Computed values

Q: What does HSE06 give for Ba2Pa2O7 (space group Fd-3m)?
A: The calculated band gap is 2.75 eV.

Task: estimate the HSEsol result for monoclinic GeO3Zn (space group C2/c, #15).
Answer: calculated band gap 3.92 eV

Task: estimate the r2SCAN+U+rVV10 result for CdI2-type NiO2.
Answer: calculated band gap 1.49 eV

Task: estimate the r2SCAN result for tetragonal Pb2Ru2Ti3 (space group I4/mmm, #139).
Answer: calculated band gap 0.00 eV

Q: What does HSE06 give for orthorhombic AlAs2Cs2Li (space group Cmce, #64)?
A: The calculated band gap is 1.93 eV.

Task: estimate the HSE06 result for orthorhombic Au2BaO4 (space group Pnma, #62).
Answer: calculated band gap 3.24 eV

Q: What does r2SCAN+rVV10 give for trigonal Ag7Cd8Cs2 (space group P-3, #147)?
A: The calculated band gap is 0.00 eV.

Q: What does HSE06 give for CaAlCrO4 (space group Pnma)?
A: The calculated band gap is 5.12 eV.

Task: estimate the HSE06 result for trigonal CsO8P2Ta (space group P-3, #147).
Answer: calculated band gap 5.39 eV

Task: estimate the HSE06 result for triclinic Ge19Si4Sn3 (space group P1, #1).
Answer: calculated band gap 1.15 eV

Task: estimate the HSE06 result for BaCdSiSe4 (space group Ama2).
Answer: calculated band gap 3.05 eV

Q: What does HSE06+D3 give for hexagonal ClNbS (space group P63mc, #186)?
A: The calculated band gap is 1.28 eV.

Q: What does HSE06+D3 give for B3P2N (space group Cmc21)?
A: The calculated band gap is 2.50 eV.

Q: What does HSE06 give for hexagonal GdHS (space group P-6m2, #187)?
A: The calculated band gap is 2.50 eV.

Task: estimate the r2SCAN result for rhombohedral LuRu4Sc2W (space group R-3m, #166).
Answer: calculated band gap 0.00 eV

Q: What does HSE06 give for monoclinic Cd6Cu4Ga5LiS16 (space group P2, #3)?
A: The calculated band gap is 1.33 eV.